WC predicts that ZnGePAs (010) [No. 9] (3.9 Å thick film) has an ionization potential of 5.55 eV.
optB88-vdW predicts that Sr2MgBi2 (110) [No. 36] (4.7 Å thick film) has an ionization potential of 3.42 eV.
PET-OMat-S (machine-learned potential) predicts that ordered Ga0.5Al0.5Sb [No. 21] has an energy of formation of 0.05 eV per atom.
r2SCAN+rVV10 predicts that Ga(Co) in CoPtF6 [No. 148] (1 out of 4) has a net spin moment of the cell of 8 μB and a largest spin moment on one atom of 2.708 μB.
DFT (PBEsol) gives neutral Va(Ga) (9-fold site) in SrPtGa6 [No. 123] (vs. pure elements, 32 atoms/cell) a defect formation energy of 1.41 eV.
r2SCAN+rVV10 predicts that ZnCrAlS4 [No. 74] has a largest spin moment on one atom of 2.859 μB.
r2SCAN+rVV10 gives neutral Va(F) in Cs2KMoF6 [No. 225] (30-atom simulation cell) a net spin moment of the cell of 10 μB and a largest spin moment on one atom of 2.207 μB.
r2SCAN+D4 predicts that a Rb-for-K substitution in K2AuBr4 [P4/mmm] (1 in 8) has a substitution energy of -0.03 eV.
DFT (PBEsol) gives the (101) surface of rutile WO2 [P42/mnm] (9.4 Å film) a work function of 3.89 eV. In experiments on WO2 (P21/c), the work function is 4.95 eV.
rev-vdW-DF2 gives neutral Al(Si) in La3AuAl3Si2 [No. 157] (vs. pure elements, 27 atoms/cell) (remark: doubtful: it includes the strain energy of another functional's geometry) a defect formation energy of 0.53 eV.
hybrid DFT (HSE06) predicts that the (100) surface of FrLiMgTe2 [I-4m2] (13.9 Å film) has a calculated smallest direct gap of 2.612 eV.
r2SCAN+D3(BJ)-ATM gives neutral Va(Zn) in Cu7Zn [No. 225] (32-atom simulation cell) a density of states within about 0.4 eV of the Fermi level of 0.294 states/eV per atom.